Simulation summary

| crystal | space group | case | functional | remark | result | observed |
|---|---|---|---|---|---|---|
| Pd2Ge | #194 | - | r²SCAN | - | ρ_calc 10.56 g/cm³; average nearest-neighbor distance 2.591 angstrom; length of lattice vector a 4.277 angstrom; c-axis lattice parameter 5.670 angstrom; avg. 1NN shell distance (Pd site) 2.800 angstrom | Pd2Ge (Fe2P type, P-62m): density = 10.69 g/cm³ (X-ray density) |
| C6H16CoN10O8 | #2 | biaxially strained by +1.2% in the (001) plane | rVV10 | - | maximum local spin moment 2.601 μ_B; strain energy E_s 0.301 meV/atom; mean in-plane stress (negative in compression) 0.454 GPa | - |
| AuCuY2Mg3 | #5 | C2-ordered | HSE | doubtful: it includes the strain energy of another functional's geometry | ΔE relative to the Amm2 configuration 6.293 meV/atom | - |
| Mn2SeTe | P3m1 | - | DFT-LDA | not the ground state | aggregate compressional wave velocity V_P 3.586 km s⁻¹; transverse elastic wave velocity in the polycrystal 1.572 km s⁻¹; Debye temperature derived from elastic moduli 176.7 K | - |
| Rh4Ir | #87 | - | SevenNet-0 (machine-learned potential) | - | bulk modulus B_0 256 GPa | - |
| V5Se2S2 | C2/m | +3.6% biaxial strain in the (001) plane | r2SCAN+D3(BJ) | - | density of states N(E) averaged over approximately E_F ± 0.2 eV 0.687 states/eV per atom | - |
| Co3Hf2Si | #194 | - | rMS-RPBEl | - | atomic volume 13.3 A^3/atom | - |
| Co2PtFeMn2 | #99 | - | r²SCAN | doubtful | density of states N(E) averaged over approximately E_F ± 0.2 eV 0.765 states/eV per atom; degree of spin polarisation around E_F -10.99 %; maximum local spin moment 3.722 μ_B | - |
| 4H hexagonal elemental silver | - | uniaxial [11-20] strain of -2% | PBEsol+SOC | - | density of states N(E) averaged over approximately E_F ± 0.2 eV 0.277 states/eV per atom; Fermi velocity averaged over the Fermi surface 13.53 10⁵ m/s | - |
| Sc2Sn2Te5 | #164 | - | MVS | - | computed smallest direct gap 0.570 eV | - |
| PbMn2F6 | P-31m | - | HSE | - | length of lattice vector a 5.612 angstrom; c-axis lattice parameter 5.202 angstrom; ρ_calc 5.044 g/cm³; average nearest-neighbor distance 2.168 angstrom | - |
| SnBi2PtO6 | #146 | - | DFT-LDA | - | atomic volume 13.9 A^3/atom | - |
| Zn6Gd2Ca | #191 | - | MACE-MPA-0 (machine-learned potential) | - | frequency of the lowest Γ-point optical mode (negative values denote imaginary frequencies) 63.94 cm⁻¹ | - |
| CdBe3S4 | #215 | - | r²SCAN | - | isotropic Poisson ratio (VRH) 0.288; aggregate compressional wave velocity V_P 6.604 km s⁻¹; transverse elastic wave velocity in the polycrystal 3.600 km s⁻¹; Debye temperature derived from elastic moduli 465.2 K | - |
| Pd2Ni2Fe7Re3 | #99 | constrained to the Mn3Fe7Ni2Pd2 lattice | r²SCAN | - | magnetic moment 1.28 μB per atom | - |
| lead(II) telluride | #194 | [0001] axis strained by +2%, remaining dimensions unchanged | PBEsol0 | - | energy at which optical absorption first reaches 10 per micrometre 2.255 eV; reflectance at 589 nm 46.71 %; RI at 589 nm 5.312; absorption index k at 589 nm 0.158; RI at 193 nm 0.641; absorption index k at 193 nm 2.139 | unstrained PbTe (Fm-3m): refractive index = 5.64 |